First-principles data

Calculations on a (010)-oriented surface of Zr-Nb compound ZrNb2 (Fmmm) (thickness t = 14.8 Å) with GGA-PBE yield a DOS(EF) of 1.599 states/eV per atom.
Calculations on a two-dimensional crystal of SnCuO2 (tin copper oxide) (Cm) (2L) with PBE+rVV10L yield a DOS(EF) of 0.276 states/eV per atom.
Calculations on a (100)-oriented surface of Pt-Ru-Ga-Al compound PtRu2GaAl2 (Cmmm) (thickness t = 10.6 Å) with r2SCAN+rVV10+SOC yield a DOS(EF) of 0.396 states/eV per atom.